Simulation summary

fluorinated (-111) facet of m-HfO2 carrying 18.3 F per square nanometre, ligand transfer F* + BCl3 → Cl* + BFCl2, which hands Cl to a top Hf atom (originally bonded to 5 F and 3 O; already with 1 Cl in place of as many F), 1.31 nm² supercell
functional: ωB97M-V//r2SCAN+rVV10
remark: not checked against measurements; a surface atom is also pulled from its site; the starting surface has a lower form; the surface is metastable, as it has a lower form
E_rxn, isolated reactants to isolated products: 0.43 eV
reaction energy to the adsorbed products, referenced to the separated reactants, excluding desorption: -0.37 eV
energy change on desorption of the gaseous product: 0.80 eV

vacancy-compensated Sc-doped Pca2₁ HfO2, Sc on 6.25% of cation sites and vacancies on 1.56% of O sites, (111) thin film under -2% biaxial strain, one quasirandom Hf30Sc2O63 supercell
functional: HSE06 on r2SCAN+rVV10 geometries
remark: not checked against measurements
theoretical band gap (counting any defect levels): 5.00 eV

single Ti atom on free-standing monolayer 1H-WSe2 with one Se of the top layer substituted by O, landing site when arriving from above
functional: r2SCAN+rVV10
net Bader charge of Ti: 1.26 e
Hirshfeld-partitioned spin magnetization on Ti: 1.37 Bohr magnetons
spin moment of the whole cell (N↑ − N↓): 2 Bohr magnetons
nearest-neighbour Ti–O distance: 1.82 Å
nearest-neighbour Ti–W distance: 2.58 Å
nearest-neighbour Ti–Se distance: 2.59 Å

gas-phase reaction GeMe3(NHMe) → GeHMe3 + HN=CH2
functional: transition-state theory on ωB97M-V//PBE0-D3(BJ)
remark: not checked against measurements
lg(k∞/s⁻¹) at T = 200 °C: -22.6
lg(k∞/s⁻¹) at T = 300 °C: -16.4
lg(k∞/s⁻¹) at T = 400 °C: -12.1